Q: What does DFT-PBE give for the (100) surface of BiSbTe3 [Immm] (6.8 Å film)?
A: The surface energy γ is 0.18 J/m^2.